First-principles data

(2×1) Si0.5Ge0.5(100) with one chlorine atom chemisorbed on each atom of the surface dimers, etch step (*GeCl)(*Si)2SiCl + HCl(g) → (*GeCl)(*Si)SiCl2 + *SiH (HCl breaking the Si-Si back bond), at the Si that starts bonded to Cl at 2.05, Si at 2.34, Si at 2.36 and Ge at 2.47 Å, whose 2.36 Å bond breaks, 1.22 nm² cell by r2SCAN+rVV10 (remark: one random arrangement of the alloy) → length of the newly formed Si–Cl bond in the product 2.05 Å, length of the newly formed Si–H bond in the product 1.49 Å